DFT results

We ran RPBE on r²SCAN geometries on amorphous NbN with one Nb atom replaced by Zr (mean value over the sites sampled) (remark: not checked against measurements; a learned potential made the glass; sites were chosen for an easy hop of the host's atom) and found that its binding energy to a neighboring Nb vacancy (positive = attractive) is 0.08 eV, its migration barrier into a neighboring Nb vacancy is 1.10 eV and its excess activation energy of vacancy-mediated hopping over Nb's own (hop barrier difference less vacancy binding) is -0.42 eV. When P on Nb's site in amorphous NbN (mean over sites) is calculated with r²SCAN (remark: not checked against measurements; a learned potential made the glass; only 2 sites gave a value; sites were chosen for an easy hop of the host's atom), the binding energy to a neighboring Nb vacancy (positive = attractive) is -0.08 eV and the excess activation energy of vacancy-mediated hopping over Nb's own (hop barrier difference less vacancy binding) is -0.26 eV. We ran r²SCAN on amorphous NbN with one Nb atom replaced by Pd (mean value over the sites sampled) (remark: not checked against measurements; a learned potential made the glass; sites were chosen for an easy hop of the host's atom) and found that its binding energy to a neighboring Nb vacancy (positive = attractive) is -0.31 eV. We ran r²SCAN on Sb on Nb's site in amorphous NbN (mean over sites) (remark: not checked against measurements; a learned potential made the glass; sites were chosen for an easy hop of the host's atom) and found that its binding energy to a neighboring Nb vacancy (positive = attractive) is 0.23 eV.